First-principles data

Calculations on Sc₆CoNi₂ (Immm) with r2SCAN yield an average partial charge on scandium by Bader partitioning of 1.18 e, an average partial charge on cobalt by Bader partitioning of -2.69 e and an average partial charge on nickel by Bader partitioning of -1.94 e.